tetragonal Sr2CuO2Br2 in I4/mmm, tetragonal, +2.25% strain applied along the [001] axis by r2SCAN+D3(BJ) => average strain perpendicular to the loading direction -0.272 %
trigonal WMo3Se2Te6 in P3m1, trigonal, +1.5% strain applied along the [1-100] axis by rev-vdW-DF2 => average strain perpendicular to the loading direction -0.300 %
K6ZnS4 in P63mc, -0.75% uniaxial strain along [11-20] by PBEsol => average strain perpendicular to the loading direction 0.226 %
Mn2FeZnC in P4/mmm, +1.6% uniaxial strain along [001] by PBE => average strain perpendicular to the loading direction -0.478 %